RuCo2CuAl4 (P4/mmm), neutral Co vacancy (site 1 of 2), 32-atom cell, from the pure elements | PBEsol | formation energy 1.12 eV
molybdenum chromium carbide MoCrC (No. 156), neutral chromium-on-molybdenum antisite, 27-atom cell, μ<sub>i</sub> = μ<sub>i</sub>(pure element) | r2SCAN | formation energy 0.37 eV
palladium silver telluride Pd<sub>4</sub>Ag<sub>3</sub>Te (No. 139), neutral vacant silver site (14-fold site), 32-atom cell, μ<sub>i</sub> = μ<sub>i</sub>(pure element) | r2SCAN | formation energy 1.09 eV
Ta<sub>2</sub>CrPd<sub>9</sub> intermetallic (No. 123), neutral boron interstitial, 24-atom cell, μ<sub>i</sub> = μ<sub>i</sub>(pure element) | r2SCAN | formation energy 1.38 eV
ordered In<sub>0.2</sub>Ga<sub>0.6</sub>Al<sub>0.2</sub>N (No. 44), neutral vacant nitrogen site (site 1 of 5), 50-atom cell, μ<sub>i</sub> = μ<sub>i</sub>(pure element) | r²SCAN+rVV10 | formation energy 4.96 eV
ordered PtS<sub>0.25</sub>Se<sub>1.75</sub> (No. 156), neutral lithium interstitial, 36-atom cell, μ<sub>i</sub> = μ<sub>i</sub>(pure element) | vdW-DF-C09 (remark: doubtful: it includes the strain energy of another functional's geometry) | formation energy -1.19 eV
SrRuFeGe₂ (I-4m2), neutral vacancy on the Fe sublattice, 25-atom supercell, referenced to the pure elements | r²SCAN+rVV10 (remark: doubtful: it includes the strain energy of another functional's geometry) | formation energy 0.82 eV
Sc<sub>4</sub>Pd<sub>2</sub>CuIn intermetallic (No. 166), neutral scandium-on-copper antisite, 32-atom cell, μ<sub>i</sub> = μ<sub>i</sub>(pure element) | PBEsol | formation energy 1.55 eV
AcMoGeO<sub>6</sub> (No. 149), neutral molybdenum interstitial, 27-atom cell, μ<sub>i</sub> = μ<sub>i</sub>(pure element) | PBEsol | formation energy 3.33 eV
potassium gold antimonide K<sub>2</sub>AuSb (No. 63), neutral vacant antimony site, 32-atom cell, μ<sub>i</sub> = μ<sub>i</sub>(pure element) | HSE06 (remark: doubtful: it includes the strain energy of another functional's geometry) | formation energy 3.01 eV
Ag<sub>6</sub>Cu<sub>5</sub>Al intermetallic (No. 38), neutral boron interstitial, 36-atom cell, μ<sub>i</sub> = μ<sub>i</sub>(pure element) | r2SCAN | formation energy 1.32 eV
PtSbAs (No. 198), neutral arsenic-on-platinum antisite, 48-atom cell, μ<sub>i</sub> = μ<sub>i</sub>(pure element) | r2SCAN | formation energy 2.89 eV
tantalum iron boride TaFeB<sub>4</sub> (No. 191), neutral vacant boron site, 24-atom cell, μ<sub>i</sub> = μ<sub>i</sub>(pure element) | r2SCAN (remark: doubtful: it includes the strain energy of another functional's geometry) | formation energy 0.37 eV
Mg14InBi (P-6m2), neutral He interstitial, 48-atom cell, from the pure elements | HSE06 (remark: doubtful: it includes the strain energy of another functional's geometry) | formation energy 1.79 eV
Ti<sub>4</sub>InSbN<sub>2</sub> (No. 187), neutral nitrogen interstitial, 32-atom cell, μ<sub>i</sub> = μ<sub>i</sub>(pure element) | PBEsol | formation energy 0.17 eV
niobium titanium oxide NbTi<sub>5</sub>O<sub>12</sub> (No. 12), neutral hydrogen interstitial, 36-atom cell, μ<sub>i</sub> = μ<sub>i</sub>(pure element) | MACE-MPA-0 (machine-learned potential) | formation energy 0.34 eV